First-principles data

OH-covered amorphous SiO2 (4.1 nm⁻²), etch step (*O)3SiF + H2O(g) → (*O)2SiF(OH) + *OH (H2O breaking the Si-O back bond), at a site where one Si atom starts bonded to F at 1.59, O at 1.60, O at 1.63, O at 1.63 Å, 1.45 nm² cell / HSE06-D3(BJ)//r2SCAN+rVV10 (remark: r2SCAN+rVV10 missed its lab check on barriers; one patch of a glass that a learned potential made; one site of one small amorphous model; the reference surface relaxed to a lower form; the surface is metastable, as it has a lower form) / activation energy E_a, referenced to the adsorbed state 1.49 eV / transition-state energy vs. reactants at infinite separation 0.79 eV / reverse activation energy 1.92 eV
Si(001)-(2×1):Cl at an in-plane strain of −1.5%, reaction GeH4(g) + Cl* → H* + GeH3Cl(g) (exchange with a surface group; the two bonds swap partners) at a surface Si atom, 2.29 nm² cell / r2SCAN+rVV10 (remark: not checked against measurements) / E_a (relative to the adsorbed state) 1.70 eV / saddle-point energy relative to the separated reactants 1.57 eV / E_b,rev referenced to the adsorbed products 1.21 eV